Task: estimate the HSE06 result for C on Si's site with added H near the interface of nitrided SiO2 on 4H-SiC(11-20) (4H-SiC side, 6.8 Å from interface no. 1) (remark: one site in one model; the passivant doesn't stay bonded at the defect; this method missed its lab check).
Answer: isotropic hyperfine constant a_iso for C-13 on the atom carrying the most spin, charge state 0 102.9 MHz